Calculated properties

compound; system; method; remark; log10 of the number of barrier crossings per second per free site from the gas at 1 Torr, 300 °C; log10 of the number of barrier crossings per second per free site from the gas at 1 Torr, 400 °C; log10 of the number of barrier crossings per second per free site from the gas at 1 Torr, 500 °C; log10[k(300 °C)/s⁻¹], starting from the adsorbed state; log10[k(400 °C)/s⁻¹], starting from the adsorbed state; log10[k(500 °C)/s⁻¹], starting from the adsorbed state
otherwise H-covered Ge(110); reaction SiH3CH3(g) → SiH2CH3* + H* (dissociative adsorption) at two bonded surface atoms (bare Ge and bare Ge), 1.36 nm² cell; transition-state theory on HSE06-D3(BJ)//r2SCAN+rVV10 with a CCSD(T) cluster correction; r2SCAN+rVV10 missed its lab check on barriers; -2.4; -1.7; -1.2; 4.7; 5.8; 6.6